First-principles data

DFT (PBEsol) gives adsorbed atomic I on the (100) surface of Cu in Fm-3m (unreconstructed, with the step along [011], on the vicinal (9 -1 1) surface with terraces 11.4 Å wide, one I per 7.6 Å of step, with I at the step, bonded to 2 Cu of the terrace, 1 Cu of the step's edge and 2 Cu of the step's foot) (remark: not checked against measurements) an energy relative to the most stable terrace site of 0.13 eV. DD-PBE0 on HSE06 geometries predicts that a substitutional C impurity at the Si site paired with a substitutional Zr impurity at the Si site in alpha-quartz silica (charge -1, spin 1/2, about C1 symmetry, nucleus: O with 1 C at 1.37 Å and 1 Si at 1.62 Å, 1.37 Å from the atom with the most spin) (remark: a lower, rearranged state exists) has a ¹⁷O A_iso of -5.83 MHz, an A_dip(¹⁷O) (A∥ = A_iso + 2A_dip) of -15.3 MHz, an eQV_zz/h at the ¹⁷O nucleus of -8.68 MHz and an integrated spin magnetization in the atom's Voronoi volume of 0.075 electrons.